Calculated properties

compound, method, remark, result
amorphous Si0.9Hf0.1O2/SiGe stack, dielectric-dependent PBE0, a learned potential made the glass; this method failed its lab check, calculated insulator bandgap E_g 9.132 eV
amorphous Mg0.8Zr0.2O1.2/4H-SiC stack, DFT-r2SCAN, a learned potential made the glass, mass density of the insulator 3.572 g/cm^3; high-frequency dielectric constant of the insulator 3.256
LaRh3 contact on aluminum arsenide (001), r²SCAN with HSE06 band edges, this method failed its lab check, E_c − E_F at the interface 0.84 eV; E_F − E_v at the interface 1.15 eV
the interface of In0.25Ga0.75As on GaAs(001), DFT-HSE06, -, valence band step from GaAs to In0.25Ga0.75As 0.12 eV; conduction band step from GaAs to In0.25Ga0.75As -0.24 eV
nickel contact on c-BN(110), DFT-r2SCAN, -, interface energy 3.76 J/m²
silica(110) (I-42d) on a tetragonal germanium dioxide (100) substrate, r²SCAN+rVV10, -, work of separation 1.25 J/m²; minimum interfacial distance 1.69 Å; interfacial dipole shift 0.10 eV
cubic silicon(110)/perovskite gadolinium orthogallate (001) stack, r²SCAN+rVV10 with HSE06 band edges, 4f levels left out, valence band step from GdGaO3 to Si 2.65 eV; conduction band step from GdGaO3 to Si -2.06 eV
Pt2Ge on InAlP2(001), DFT-r2SCAN, -, interface energy 0.42 J/m²